First-principles data

SiH3SiH2 adsorbed on Ru(10-15)
functional: r²SCAN+rVV10//rev-vdW-DF2
remark: the same calculation in rev-vdW-DF2 missed its lab check; an adsorbate has partly split; some starts fell apart, so it may be short-lived
formation energy relative to SiH4(g) and H2(g): -4.65 eV